Simulation summary

BeCrF6Pb (P1, #1) by r²SCAN+U → volume 14 Å³/atom